Calculated properties

r2SCAN meta-GGA run on amorphous InGaZnO4 quenched at 3 K/ps, O atom (bonded to 1 In and 2 Ga; to 1 In and 3 Ga without the defect; 3.46 Å from the defect) at an O vacancy (charge 0; the missing O was bonded to 3 In and 1 Zn; nearest metals In at 1.4 Å, In at 2.0 Å, In at 2.7 Å, Zn at 2.7 Å and Ga at 3.1 Å) (remark: not checked against measurements; a learned potential made the glass; it may ionize in a larger cell; with the core hole its sign may differ) finished: initial-state oxygen 1s core-electron binding energy minus its mean value in the film without defects = -0.20 eV, ΔE_B(O 1s, initial state) with respect to the same site in the defect-free cell = 0.04 eV
r2SCAN meta-GGA run on amorphous Ga-Zn oxide (Ga:Zn = 5:1), O atom (bonded to 2 Ga and 1 Zn; to 3 Ga and 1 Zn without the defect; 2.51 Å from the defect) at an O vacancy holding two H (charge +2; as one H on metal and a hydroxyl; the missing O was bonded to 2 Ga and 2 Zn; nearest metals Ga at 1.8 Å, Zn at 2.2 Å, Ga at 2.3 Å, Zn at 2.5 Å and Ga at 3.2 Å) (remark: not checked against measurements; a learned potential made the glass; without the cell's charged background, about 0.2 eV higher per unit of positive charge; with the core hole its sign may differ) finished: initial-state oxygen 1s core-electron binding energy minus its mean value in the film without defects = -0.11 eV, ΔE_B(O 1s, initial state) with respect to the same site in the defect-free cell = -0.20 eV
r2SCAN meta-GGA run on amorphous In-Zn oxide (In:Zn = 1:3), O atom (bonded to 1 In and 3 Zn; 2.95 Å from the defect) at an O vacancy holding one H (charge +1; as H on metal; the missing O was bonded to 1 In and 3 Zn; nearest metals Zn at 1.7 Å, In at 2.1 Å, Zn at 2.2 Å, Zn at 2.5 Å and Zn at 3.1 Å) (remark: not checked against measurements; a learned potential made the glass; without the cell's charged background, about 0.2 eV higher per unit of positive charge; with the core hole its sign may differ) finished: initial-state oxygen 1s core-electron binding energy minus its mean value in the film without defects = 0.01 eV, ΔE_B(O 1s, initial state) with respect to the same site in the defect-free cell = 0.01 eV
r2SCAN meta-GGA run on a-In2O3, O atom (of a hydroxyl; neighbours In at 2.20 Å (which has 5 O), In at 2.24 Å (6 O), In at 2.35 Å (6 O); H at 0.990 Å; 0.99 Å from the defect) at interstitial H (charge -1; as a hydroxyl; nearest metals In at 2.6 Å, In at 2.7 Å, In at 2.8 Å, In at 2.9 Å and In at 3.0 Å) (remark: not checked against measurements; a learned potential made the glass; metals trap two of the electrons, and in HSE06 such forms are almost never as stable as charge +1; includes a lasting rearrangement of the glass; without the cell's charged background, about 0.2 eV higher per unit of positive charge; with the core hole its sign may differ) finished: initial-state oxygen 1s core-electron binding energy minus its mean value in the film without defects = 0.82 eV, ΔE_B(O 1s, initial state) with respect to the same site in the defect-free cell = 0.62 eV
r2SCAN meta-GGA run on amorphous In-Ga-Zn-O (In:Ga:Zn = 4:2:3), O atom (bonded to 3 In and 1 Ga; to 2 In and 1 Ga without the defect; 2.86 Å from the defect) at interstitial H (charge -1; as H on metal; nearest metals In at 1.8 Å, In at 2.0 Å, Ga at 2.8 Å, Zn at 3.3 Å and Zn at 3.4 Å) (remark: not checked against measurements; a learned potential made the glass; usually not the lowest form at this charge; includes a lasting rearrangement of the glass; without the cell's charged background, about 0.2 eV higher per unit of positive charge; with the core hole its sign may differ) finished: initial-state oxygen 1s core-electron binding energy minus its mean value in the film without defects = 0.24 eV, ΔE_B(O 1s, initial state) with respect to the same site in the defect-free cell = 0.25 eV
r2SCAN meta-GGA run on amorphous indium-zinc oxide (1:1 In:Zn), O atom (bonded to 3 In and 1 Zn; 3.77 Å from the defect) at interstitial H (charge -1; as a hydroxyl; nearest metals In at 2.6 Å, Zn at 2.6 Å, In at 2.6 Å, Zn at 2.7 Å and In at 2.9 Å) (remark: not checked against measurements; a learned potential made the glass; it may ionize in a larger cell; metals trap two of the electrons, and in HSE06 such forms are almost never as stable as charge +1; without the cell's charged background, about 0.2 eV higher per unit of positive charge; with the core hole its sign may differ) finished: initial-state oxygen 1s core-electron binding energy minus its mean value in the film without defects = 0.32 eV, ΔE_B(O 1s, initial state) with respect to the same site in the defect-free cell = 0.08 eV
r2SCAN meta-GGA run on amorphous indium-zinc oxide (1:2 In:Zn), O atom (bonded to 2 In and 1 Zn; 3.07 Å from the defect) at an O vacancy (charge 0; the missing O was bonded to 3 In and 1 Zn; nearest metals In at 1.2 Å, Zn at 2.1 Å, In at 2.3 Å, In at 3.1 Å and In at 3.2 Å) (remark: not checked against measurements; a learned potential made the glass; the structure isn't a minimum in HSE06; with the core hole its sign may differ) finished: initial-state oxygen 1s core-electron binding energy minus its mean value in the film without defects = -0.42 eV, ΔE_B(O 1s, initial state) with respect to the same site in the defect-free cell = 0.17 eV
r2SCAN meta-GGA run on amorphous In-Ga-Zn-O (In:Ga:Zn = 4:1:1), O atom (bonded to 2 In and 1 Ga; 3.19 Å from the defect) at an O vacancy holding two H (charge +2; as one H on metal and a hydroxyl; the missing O was bonded to 2 In, 1 Ga and 1 Zn; nearest metals In at 1.6 Å, Ga at 2.4 Å, In at 2.5 Å, Zn at 2.8 Å and In at 3.7 Å) (remark: not checked against measurements; a learned potential made the glass; without the cell's charged background, about 0.2 eV higher per unit of positive charge; with the core hole its sign may differ) finished: initial-state oxygen 1s core-electron binding energy minus its mean value in the film without defects = -0.06 eV, ΔE_B(O 1s, initial state) with respect to the same site in the defect-free cell = -0.09 eV
r2SCAN meta-GGA run on amorphous In-Ga-Zn oxide (In:Ga:Zn = 1:3:2), O atom (bonded to 2 Ga and 1 Zn; 3.52 Å from the defect) at an O vacancy (charge +2; the missing O was bonded to 1 In, 1 Ga and 1 Zn; nearest metals In at 2.2 Å, Ga at 2.5 Å, Zn at 2.7 Å, Zn at 3.0 Å and Ga at 3.8 Å) (remark: not checked against measurements; a learned potential made the glass; includes a lasting rearrangement of the glass; without the cell's charged background, about 0.2 eV higher per unit of positive charge; with the core hole its sign may differ) finished: initial-state oxygen 1s core-electron binding energy minus its mean value in the film without defects = 0.22 eV, ΔE_B(O 1s, initial state) with respect to the same site in the defect-free cell = -0.19 eV
r2SCAN meta-GGA run on amorphous In-Ga-Zn-O (In:Ga:Zn = 1:3:6), O atom (bonded to 1 In and 3 Zn; 3.41 Å from the defect) at an O vacancy (charge 0; the missing O was bonded to 2 In, 1 Ga and 1 Zn; nearest metals Zn at 1.8 Å, In at 1.8 Å, Ga at 2.3 Å, In at 2.6 Å and Zn at 3.3 Å) (remark: not checked against measurements; a learned potential made the glass; it may ionize in a larger cell; with the core hole its sign may differ) finished: initial-state oxygen 1s core-electron binding energy minus its mean value in the film without defects = -0.38 eV, ΔE_B(O 1s, initial state) with respect to the same site in the defect-free cell = -0.19 eV
r2SCAN meta-GGA run on amorphous In-Ga-Zn-O (In:Ga:Zn = 3:1:2), O atom (bonded to 3 In and 1 Zn; 3.77 Å from the defect) at interstitial H (charge -1; as H on metal; nearest metals Ga at 1.8 Å, In at 1.8 Å, Zn at 2.9 Å, In at 3.0 Å and In at 3.3 Å) (remark: not checked against measurements; a learned potential made the glass; usually not the lowest form at this charge; without the cell's charged background, about 0.2 eV higher per unit of positive charge; with the core hole its sign may differ) finished: initial-state oxygen 1s core-electron binding energy minus its mean value in the film without defects = 0.44 eV, ΔE_B(O 1s, initial state) with respect to the same site in the defect-free cell = 0.02 eV
r2SCAN meta-GGA run on amorphous In-Ga-Zn-O (In:Ga:Zn = 2:2:1), O atom (bonded to 2 In and 1 Ga; 3.90 Å from the defect) at interstitial H (charge +1; as a hydroxyl; nearest metals Zn at 2.3 Å, In at 2.5 Å, Zn at 2.6 Å, In at 2.6 Å and In at 2.8 Å) (remark: not checked against measurements; a learned potential made the glass; without the cell's charged background, about 0.2 eV higher per unit of positive charge; with the core hole its sign may differ) finished: initial-state oxygen 1s core-electron binding energy minus its mean value in the film without defects = 0.03 eV, ΔE_B(O 1s, initial state) with respect to the same site in the defect-free cell = 0.22 eV